First-principles data

1. Zr$_3$SBr$_7$ in P3m1: r2SCAN+rVV10 E$_f$ -1.62 eV atom⁻¹
2. Ba4PtTi3O12 in P3m1: DFT (r2SCAN) E$_f$ -2.99 eV atom⁻¹